DFT results

Task: estimate the SevenNet-l3i5 (machine-learned potential) result for AlInO7Zn4 in P63/mmc, hexagonal.
Answer: average volume per atom 12.0 Å³ per atom